Computed values

When the band of the bend of SiH bonded to three Si (2 modes per cell) at the reacting site after the step Si2H6(g) → Si2H5* + H* (at two bonded surface atoms (bare Si and bare Si)) on H/Si(110) (H-capped everywhere but the reacting site) (slab model with a cell area of 1.3 nm²) is calculated with PBEsol (remark: not checked against measurements; the product may have lower forms; rough, from few k-points), the per-cell infrared absorption intensity summed over x and y in the surface plane is 540 km/mol. We ran r2SCAN+rVV10 on the band of the symmetric C-H stretch of CH2 bonded to C and Si (one mode per cell) at the reacting site after the step O-H* + Si(nPr)(OMe)3 → O-Si(nPr)(OMe)2* + MeOH on amorphous SiO$_2$ slab bearing 4.1 OH per square nanometer of surface (slab model with a cell area of 1.5 nm²) (remark: not checked against measurements; one small patch, and a learned potential made the glass; the product may have lower forms) and found that its per-cell infrared absorption intensity for light polarized normal to the surface is 0.1 km/mol.